Calculated properties

GLLB-SC run on MgCd₅S₆ [P31m], under uniaxial strain of +3% in the [0001] direction finished: electron effective mass m* = 0.20 m₀
LDA run on Ba₂YNbO₆ [P4/mmm] finished: electron effective mass m* = 0.68 m₀
PBEsol run on Li₅AsO [F4̄3m] finished: electron effective mass m* = 0.09 m₀
PBEsol run on InGaS2, sheet, on the lattice of InGaSe2 finished: electron effective mass m* = 0.20 m₀
PBEsol run on ordered Ge₀.₅Si₀.₅O₂ [Pc] finished: electron effective mass m* = 0.61 m₀
rev-vdW-DF2 run on Ba₂ZrTiO₆ [Amm2], under biaxial strain of +3% in the (001) plane, other dimensions fixed finished: electron effective mass m* = 1.16 m₀
vdW-DF-cx run on Mg₂HfGeO₆ [R3] finished: electron effective mass m* = 0.45 m₀
r2SCAN run on Janus SnSSe [P3m1] finished: electron effective mass m* = 0.38 m₀